With r2SCAN+D3(BJ), we obtain for P_C (site 2 of 2) in Si8C7Ge (F-43m) (1-in-28 replacement) (remark: doubtful: the moment doesn't fit the electron count, so bands are partly filled on this k-mesh) a total spin moment per cell of 0.750 Bohr magnetons and a largest atomic spin magnetic moment of 0.006 Bohr magnetons.

With DFT-LDA, we obtain for O_F (site 1 of 3) in CaPdF5 (C2/c) (10% O-doped) a total spin moment per cell of 1 Bohr magnetons and a largest atomic spin magnetic moment of 0.589 Bohr magnetons.

With rVV10, we obtain for Vac_Se[0] (next to 3 Mo) in W3MoSe4Te4 (P-6m2) (48-site supercell) (remark: doubtful) a total spin moment per cell of 0.125 Bohr magnetons and a largest atomic spin magnetic moment of 0.041 Bohr magnetons.

Calculations on N_C[0] in Cs2LiCoC6N6 (Fm-3m) (32-site supercell) with r²SCAN yield a total spin moment per cell of 1 Bohr magnetons and a largest atomic spin magnetic moment of 0.683 Bohr magnetons.